DFT results

Formula  Symmetry  Theory  Remark  Result
triclinic Ge2B2O5  P1  r2SCAN  signs depend on the cell's orientation  d21 0.3 pC/N; d22 5.4 pC/N; d23 0.0 pC/N; d24 2.7 pC/N; d25 -1.7 pC/N; d26 -10.8 pC/N
monoclinic La15GdO24  C2  r2SCAN and HSE06  signs depend on the cell's orientation  d34 -0.7 pC/N; d36 0.0 pC/N
triclinic ZnGaAlTe2Se2  P1  r2SCAN+rVV10 and r2SCAN  signs depend on the cell's orientation  d11 1.2 pC/N; d12 -0.3 pC/N; d13 -0.5 pC/N; d14 -1.5 pC/N; d15 0.7 pC/N; d16 -0.2 pC/N
tetragonal Al2GeTe  I-42d  r2SCAN+rVV10 and r2SCAN  signs depend on the cell's orientation  d14 4.4 pC/N; d36 4.5 pC/N
ScAsO3  R3m  r2SCAN  signs depend on the cell's orientation  d15 -26.1 pC/N; d22 4.5 pC/N; d31 -1.3 pC/N; d33 -1.8 pC/N
LiBrO4·3H2O  P63mc  r2SCAN+rVV10 and r2SCAN  signs depend on the cell's orientation  d15 0.4 pC/N; d31 -0.1 pC/N; d33 -3.7 pC/N
Cd5SeS4  R3m  r2SCAN+rVV10 and r2SCAN  signs depend on the cell's orientation  d15 -7.6 pC/N; d22 -5.3 pC/N; d31 -3.8 pC/N; d33 7.6 pC/N
YTa7O19  P-6c2  r2SCAN  signs depend on the cell's orientation  d22 1.7 pC/N
tetragonal HfSnO4  I41md  r2SCAN  signs depend on the cell's orientation  d15 0.7 pC/N; d31 -0.2 pC/N; d33 0.5 pC/N
La3AlO6  Cmc21  r2SCAN  signs depend on the cell's orientation  d15 4.1 pC/N; d24 0.7 pC/N; d31 -0.9 pC/N; d32 -2.9 pC/N; d33 1.0 pC/N
monoclinic InGaCrF6  C2  r2SCAN+U and HSE06  signs depend on the cell's orientation  d34 11.5 pC/N; d36 11.5 pC/N
triclinic Ba3NbO6  P1  r2SCAN and HSE06  signs depend on the cell's orientation  d11 7.4 pC/N; d12 11.1 pC/N; d13 -14.7 pC/N; d14 6.2 pC/N; d15 14.7 pC/N; d16 14.0 pC/N